an O vacancy with 2 N in place of 2 O beside it near the interface of amorphous SiO₂ on amorphous InGaZnO₄ (1.2 Å deep in a-InGaZnO₄, measured from interface 2) was studied in DFT (r2SCAN) (remark: one site in one model; shallow levels aren't counted), where its stable charge with the Fermi level at the VBM of amorphous InGaZnO4 equals 1 e and its stable charge with the Fermi level at the CBM of amorphous InGaZnO4 equals 0.00 e.